compound & symmetry & case & theory & remark & formation energy E$_f$ [eV] \\
\hline
FeMoV$_2$ & P4/mmm & neutral vanadium monovacancy, 32-atom cell, from the pure elements & vdW-DF2 & doubtful: it includes the strain energy of another functional's geometry & 1.90 \\
GeSi$_{11}$Sn$_2$ & Cm & neutral silicon monovacancy (site 11 of 11), 42-atom cell, from the pure elements & HSE06 & doubtful: it includes the strain energy of another functional's geometry & 3.99 \\
AgF$_6$PdRb$_2$ & I4/mmm & neutral silver self-interstitial, 30-atom cell, from the pure elements & HSE06 & doubtful: it includes the strain energy of another functional's geometry & 0.68 \\
Zr3PdNi3As4 & Pm & neutral As vacancy (next to 2 Ni, 2 Pd and 3 Zr), 33-atom cell, from the pure elements & SevenNet-l3i5 (machine-learned potential) & - & 2.55 \\
BrLuS & Pmmn & neutral antisite bromine on the sulfur sublattice, 24-atom cell, from the pure elements & rVV10 & - & 1.57 \\
In6GaN7 & Imm2 & neutral In interstitial, 28-atom cell, from the pure elements & SCAN+rVV10 & doubtful: it includes the strain energy of another functional's geometry & 5.67 \\
Co8Ge5Si3 & R3 & neutral Si-on-Ge antisite (site 3 of 3), 32-atom cell, from the pure elements & LDA & doubtful: it includes the strain energy of another functional's geometry & -0.71 \\
Cu$_3$Ge$_4$La$_2$Pd & P$\bar{4}$m2 & neutral germanium monovacancy (site 2 of 3), 30-atom cell, from the pure elements & SOGGA & doubtful: it includes the strain energy of another functional's geometry & 1.78 \\
Al$_2$NbO$_8$Ta & C2 & neutral oxygen monovacancy (site 1 of 4), 24-atom cell, from the pure elements & r2SCAN & - & 5.84 \\
Se & P212121 & neutral Se vacancy (site 1 of 4), 32-atom cell, from the pure elements & PET-MAD-S 1.6+D3(BJ) (machine-learned potential) & - & 0.13 \\
Hf$_6$In$_2$Ru & P$\bar{6}$2m & neutral antisite ruthenium on the hafnium sublattice (13-fold site), 27-atom cell, from the pure elements & PET-MAD-S 1.6 (machine-learned potential) & - & 0.75 \\
Zn3Se2Te & P3m1 & neutral Te interstitial, 48-atom cell, from the pure elements & r2SCAN+D3(BJ) & - & 3.46 \\
PtRh$_5$ & P$\bar{6}$2m & neutral rhodium monovacancy (next to 2 Pt and 10 Rh), 36-atom cell, Rh-rich & r2SCAN & - & 1.33 \\
ordered PbS$_{0.5}$Se$_{0.5}$ & Cm & neutral hydrogen interstitial, 36-atom cell, from the pure elements & HSE06 & doubtful: it includes the strain energy of another functional's geometry & 1.21 \\
AuIn$_3$Pd$_4$ & P4/mmm & neutral antisite gold on the indium sublattice (site 2 of 3), 32-atom cell, from the pure elements & rMS-RPBEl & doubtful: it includes the strain energy of another functional's geometry & 0.75 \\
C$_3$NbTa$_3$W$_2$ & P3m1 & neutral tungsten monovacancy (site 1 of 2), 36-atom cell, from the pure elements & r2SCAN & - & 2.58 \\